At the DFT-r2SCAN level, trigonal Mg<sub>3</sub>Ni<sub>9</sub>GeC<sub>2</sub> (#164) shows an absorptive part of the interband relative permittivity at 0.5 eV of 69, an absorptive part of the interband relative permittivity at 0.75 eV of 47, an absorptive part of the interband relative permittivity at 1 eV of 47, an absorptive part of the interband relative permittivity at 1.25 eV of 42, an absorptive part of the interband relative permittivity at 1.5 eV of 25 and an absorptive part of the interband relative permittivity at 2 eV of 15.
At the DFT-r2SCAN level, orthorhombic WNiB (#62) shows an absorptive part of the interband relative permittivity at 0.5 eV of 55, an absorptive part of the interband relative permittivity at 0.75 eV of 35, an absorptive part of the interband relative permittivity at 1 eV of 23, an absorptive part of the interband relative permittivity at 1.25 eV of 26, an absorptive part of the interband relative permittivity at 1.5 eV of 29 and an absorptive part of the interband relative permittivity at 2 eV of 28.
According to DFT-r2SCAN, tetragonal ScTa<sub>4</sub>Ru<sub>5</sub> (#123) has an absorptive part of the interband relative permittivity at 0.5 eV of 92, an absorptive part of the interband relative permittivity at 0.75 eV of 44, an absorptive part of the interband relative permittivity at 1 eV of 25, an absorptive part of the interband relative permittivity at 1.25 eV of 22, an absorptive part of the interband relative permittivity at 1.5 eV of 18 and an absorptive part of the interband relative permittivity at 2 eV of 18.
According to DFT-r2SCAN, tetragonal Ru<sub>2</sub>MoGe (#123) has an absorptive part of the interband relative permittivity at 3 eV of 27 and an absorptive part of the interband relative permittivity at 5 eV of 9.9.
At the DFT-r2SCAN level, monoclinic ScAgZn<sub>11</sub> (#12) shows an absorptive part of the interband relative permittivity at 0.5 eV of 84, an absorptive part of the interband relative permittivity at 0.75 eV of 54, an absorptive part of the interband relative permittivity at 1 eV of 43, an absorptive part of the interband relative permittivity at 1.25 eV of 29, an absorptive part of the interband relative permittivity at 1.5 eV of 25 and an absorptive part of the interband relative permittivity at 2 eV of 25.
According to DFT-r2SCAN, Mg5Tl2 (Ibam) has an absorptive part of the interband relative permittivity at 0.5 eV of 50, an absorptive part of the interband relative permittivity at 0.75 eV of 29, an absorptive part of the interband relative permittivity at 1 eV of 33, an absorptive part of the interband relative permittivity at 1.25 eV of 54, an absorptive part of the interband relative permittivity at 1.5 eV of 72 and an absorptive part of the interband relative permittivity at 2 eV of 30.
According to DFT-r2SCAN, orthorhombic Ti<sub>3</sub>NiC (#63) has an absorptive part of the interband relative permittivity at 3 eV of 15 and an absorptive part of the interband relative permittivity at 5 eV of 10.
According to DFT-r2SCAN, RhPt3 (Cmmm) has an absorptive part of the interband relative permittivity at 0.5 eV of 135, an absorptive part of the interband relative permittivity at 0.75 eV of 76, an absorptive part of the interband relative permittivity at 1 eV of 54, an absorptive part of the interband relative permittivity at 1.25 eV of 43, an absorptive part of the interband relative permittivity at 1.5 eV of 36 and an absorptive part of the interband relative permittivity at 2 eV of 23.
At the DFT-r2SCAN level, tetragonal LaSc<sub>2</sub>Zn (#123) shows an absorptive part of the interband relative permittivity at 3 eV of 9.9 and an absorptive part of the interband relative permittivity at 5 eV of 6.1.
According to DFT-r2SCAN, tetragonal Y<sub>2</sub>Ir<sub>4</sub>Ge<sub>3</sub>Si (#115) has an absorptive part of the interband relative permittivity at 3 eV of 11 and an absorptive part of the interband relative permittivity at 5 eV of 8.3.
At the DFT-r2SCAN level, monoclinic Mg<sub>8</sub>PdGa<sub>2</sub> (#12) shows an absorptive part of the interband relative permittivity at 0.5 eV of 73, an absorptive part of the interband relative permittivity at 0.75 eV of 44, an absorptive part of the interband relative permittivity at 1 eV of 41, an absorptive part of the interband relative permittivity at 1.25 eV of 43, an absorptive part of the interband relative permittivity at 1.5 eV of 49 and an absorptive part of the interband relative permittivity at 2 eV of 30.
At the DFT-r2SCAN level, monoclinic CuAu<sub>4</sub> (#12) shows an absorptive part of the interband relative permittivity at 3 eV of 7.1 and an absorptive part of the interband relative permittivity at 5 eV of 4.9.
At the DFT-r2SCAN level, hexagonal ScAl<sub>2</sub> (#194) shows an absorptive part of the interband relative permittivity at 0.5 eV of 70, an absorptive part of the interband relative permittivity at 0.75 eV of 37, an absorptive part of the interband relative permittivity at 1 eV of 38, an absorptive part of the interband relative permittivity at 1.25 eV of 24, an absorptive part of the interband relative permittivity at 1.5 eV of 23 and an absorptive part of the interband relative permittivity at 2 eV of 27.
At the DFT-r2SCAN level, monoclinic HfZr<sub>2</sub>TiN<sub>4</sub> (#10) shows an absorptive part of the interband relative permittivity at 0.5 eV of 46, an absorptive part of the interband relative permittivity at 0.75 eV of 13, an absorptive part of the interband relative permittivity at 1 eV of 6.2, an absorptive part of the interband relative permittivity at 1.25 eV of 4.0, an absorptive part of the interband relative permittivity at 1.5 eV of 3.2 and an absorptive part of the interband relative permittivity at 2 eV of 2.2.
At the DFT-r2SCAN level, RhAs (Pnma) shows an absorptive part of the interband relative permittivity at 3 eV of 15 and an absorptive part of the interband relative permittivity at 5 eV of 15.
According to DFT-r2SCAN, tetragonal ScIr<sub>2</sub>SiB (#107) has an absorptive part of the interband relative permittivity at 3 eV of 13 and an absorptive part of the interband relative permittivity at 5 eV of 10.
At the DFT-r2SCAN level, Ba2IrAu (P21/m) shows an absorptive part of the interband relative permittivity at 0.5 eV of 34, an absorptive part of the interband relative permittivity at 0.75 eV of 22, an absorptive part of the interband relative permittivity at 1 eV of 19, an absorptive part of the interband relative permittivity at 1.25 eV of 16, an absorptive part of the interband relative permittivity at 1.5 eV of 13 and an absorptive part of the interband relative permittivity at 2 eV of 12.
According to DFT-r2SCAN, monoclinic Ag<sub>3</sub>TeS<sub>3</sub> (#11) has an absorptive part of the interband relative permittivity at 3 eV of 7.5 and an absorptive part of the interband relative permittivity at 5 eV of 5.7.
At the DFT-r2SCAN level, Y2Sc3Ru2 (C2/m) shows an absorptive part of the interband relative permittivity at 0.5 eV of 62, an absorptive part of the interband relative permittivity at 0.75 eV of 44, an absorptive part of the interband relative permittivity at 1 eV of 33, an absorptive part of the interband relative permittivity at 1.25 eV of 26, an absorptive part of the interband relative permittivity at 1.5 eV of 22 and an absorptive part of the interband relative permittivity at 2 eV of 21.
According to DFT-r2SCAN, monoclinic Sc<sub>3</sub>Ir<sub>2</sub>Ga<sub>4</sub> (#12) has an absorptive part of the interband relative permittivity at 3 eV of 14 and an absorptive part of the interband relative permittivity at 5 eV of 11.
At the DFT-r2SCAN level, tetragonal Sr<sub>2</sub>PtZn<sub>3</sub>Sn<sub>4</sub> (#115) shows an absorptive part of the interband relative permittivity at 0.5 eV of 71, an absorptive part of the interband relative permittivity at 0.75 eV of 42, an absorptive part of the interband relative permittivity at 1 eV of 36, an absorptive part of the interband relative permittivity at 1.25 eV of 16, an absorptive part of the interband relative permittivity at 1.5 eV of 10 and an absorptive part of the interband relative permittivity at 2 eV of 19.
According to DFT-r2SCAN, tetragonal La<sub>2</sub>MgGaN (#123) has an absorptive part of the interband relative permittivity at 3 eV of 9.2 and an absorptive part of the interband relative permittivity at 5 eV of 7.4.
According to DFT-r2SCAN, tetragonal La<sub>2</sub>NiIn (#123) has an absorptive part of the interband relative permittivity at 3 eV of 11 and an absorptive part of the interband relative permittivity at 5 eV of 6.7.
According to DFT-r2SCAN, Cu10Si3 (P63/m) has an absorptive part of the interband relative permittivity at 0.5 eV of 55, an absorptive part of the interband relative permittivity at 0.75 eV of 25, an absorptive part of the interband relative permittivity at 1 eV of 14, an absorptive part of the interband relative permittivity at 1.25 eV of 13, an absorptive part of the interband relative permittivity at 1.5 eV of 22 and an absorptive part of the interband relative permittivity at 2 eV of 26.